First-principles data

Mn replacing Si at a (011) twin boundary in NiSi (MnP-type) (solute coverage of 1.51 nm⁻²) was studied in PBEsol (remark: not checked against measurements; the solute's site lies off the boundary plane), where its segregation energy from the same sort of site in bulk NiSi (negative if bound) at the most stable site equals 0.15 eV.